Computed values

tetragonal SmMgSi in I4/mmm, #139 (element: Mg, temperature: 1200, vacancies: 2) was studied in PET-OMat, by classical dynamics, where its log10 of the Mg tracer diffusion coefficient (or its upper bound) at 1200 K with 2% Mg vacancies, from MD with a universal interatomic potential equals -6.14 cm²/s and its activation energy for Mg diffusion with 2% Mg vacancies from MD with a universal potential equals 0.41 eV.